First-principles data

formula & space group & theory & formation enthalpy [eV atom⁻¹] \\
\hline
SrIr2Ge2 (strontium iridium germanide) & I4/mmm & DFT-PBEsol & -0.66 \\
Ti2BN & Cmcm & DFT-r2SCAN & -1.45 \\